DFT results

CuCo₂Te₄ (No. 141), P_Te center, 1 in 16 | DFT-r2SCAN | energy of substitution: 0.52 eV
Pb2TiNbO6 (P4/mmm), Bi substituting for Pb, 1 in 8 | DFT-r2SCAN | energy of substitution: 2.02 eV
SrCuAs (No. 194), Zn_Cu center, 1 in 8 | DFT (LDA) (remark: doubtful: it includes the strain energy of another functional's geometry) | energy of substitution: 0.33 eV
PtCuTe₄ (No. 10), Ag_Cu center, 1 in 8 | DFT-HSE06 | energy of substitution: 0.13 eV
Nb₄N₅ (No. 87), Na_Nb center, 1 in 16 | DFT-HSE06 | energy of substitution: 2.76 eV
MgBiO₃ (No. 146), Li_Mg center (site 1 of 2), 1 in 8 | PET-OMat-S (machine-learned potential) | energy of substitution: 2.52 eV
chalcopyrite magnesium silicon arsenide (No. 122), Pt_Si center, 1 in 16 | DFT (LDA) (remark: doubtful: it includes the strain energy of another functional's geometry) | energy of substitution: 1.74 eV
rubidium hexaiodopalladate(IV) (Rb2PdI6) (Fm-3m), K incorporated on the Rb sublattice, 1 out of 8 | DFT-HSE06 | energy of substitution: 0.17 eV
NbNiSi (No. 129), In_Si center, 1 in 8 | r²SCAN+rVV10 | energy of substitution: 3.02 eV
Cu₄TeSe₅ (No. 59), As_Se center (next to 4 Cu), 1 in 20 | DFT-PBEsol | energy of substitution: 0.71 eV
LiNO₃ (lithium nitrate) (No. 15), F_O center, 1 in 18 | SevenNet-0 (machine-learned potential) | energy of substitution: -0.29 eV
delta-Pd2Al3 (P-3m1), Tl substituting for Al (11-fold site), 1 in 27 | DFT-HSE06 | energy of substitution: 1.57 eV
NpB₂C (No. 166), S_B center, 1 in 12 | BEEF-vdW (remark: doubtful: it includes the strain energy of another functional's geometry) | energy of substitution: 2.35 eV
MoP₂ (molybdenum diphosphide) (No. 36), Nb_Mo center, 1 in 12 | PET-OMat-S (machine-learned potential) | energy of substitution: -0.30 eV
Pd₇ZnSb₂As₂ (No. 12), Al_Zn center, 1 in 4 | DFT-HSE06 | energy of substitution: -1.37 eV
cubic Laves phase lanthanum dialuminide, Ga_Al center, 1 in 16 | vdW-DF3-opt1 (remark: doubtful: it includes the strain energy of another functional's geometry) | energy of substitution: -0.15 eV
Cu₃N (copper nitride) (No. 221), Sc_Cu center, 1 in 24 | r²SCAN+D3(BJ) (remark: doubtful) | energy of substitution: -1.07 eV
SnSb₂Te₄ (No. 166), Re_Sb center, 1 in 8 | rMS-RPBEl (remark: doubtful: it includes the strain energy of another functional's geometry) | energy of substitution: 2.03 eV
Pd5Au2Cu (I4/mmm), Pt substituting for Pd (next to 4 Au and 8 Pd), 1 in 20 | r²SCAN+SOC | energy of substitution: 0.03 eV
In₂PAs (No. 123), Ge_As center, 1 in 8 | r²SCAN+SOC (remark: doubtful: it includes the strain energy of another functional's geometry) | energy of substitution: 0.91 eV
Ta₂Co₂Al (No. 127), Ga_Al center, 1 in 6 | DFT-PBEsol | energy of substitution: 0.21 eV
Ag₂MnSnS₄ (No. 82), Al_Sn center, 1 in 4 | DFT-PBEsol | energy of substitution: -1.41 eV
SiGe (No. 115), Sn_Ge center (next to 2 Ge and 2 Si), 1 in 32 | DFT-PBEsol | energy of substitution: 0.41 eV
ZrSn₃S₅Te₃ (No. 156), As_S center (site 1 of 5), 1 in 15 | HSE06+D3(BJ) | energy of substitution: 1.19 eV
In₂Al₃As₃Sb₂ (No. 44), Te_Sb center (next to 4 Al), 1 in 10 | BEEF-vdW (remark: doubtful: it includes the strain energy of another functional's geometry) | energy of substitution: 0.07 eV
Ba₅SrMg₄ (No. 123), Li_Mg center (site 1 of 2), 1 in 16 | DFT-HSE06 | energy of substitution: 0.17 eV
Sc2TeSe (P63/mmc), I substituting for Te, 1 in 8 | DFT-PBEsol | energy of substitution: 0.80 eV
Ga₂Al₅P₇ (No. 160), As_P center (site 5 of 7), 1 in 21 | N12 (remark: doubtful: it includes the strain energy of another functional's geometry) | energy of substitution: 0.40 eV
MgIn2SnAs4 (I-42m), Ge substituting for In, 1 in 10 | DFT-PBEsol | energy of substitution: 0.98 eV
Cd₅Zn₂Se₇ (No. 8), As_Se center (site 1 of 7), 1 in 21 | PBEsol+D3 (remark: doubtful: it includes the strain energy of another functional's geometry) | energy of substitution: 1.89 eV
C14 TiCr₂, Si_Cr center (6-fold site), 1 in 24 | DFT-PBEsol | energy of substitution: -1.64 eV
beta-gallium(III) selenide (No. 9), Hg_Ga center (site 2 of 2), 1 in 20 | OFR2 (remark: doubtful: it includes the strain energy of another functional's geometry) | energy of substitution: 1.64 eV